Calculated properties

oxygen on Ru(0001), after 7 L of O2 at 400 K by kinetic Monte Carlo on r²SCAN (our DFT code, runs: 128) → oxygen coverage 0.18 ML
oxygen on Mo(110), after 300 L of O2 at 600 K by kinetic Monte Carlo on PET-MAD (a learned potential) → oxygen coverage 0.92 ML
O* on Ru_ML/Pt(111) after O2 exposure (3 L, T = 350 K) by kinetic Monte Carlo on r²SCAN (VASP) → oxygen coverage 0.092 ML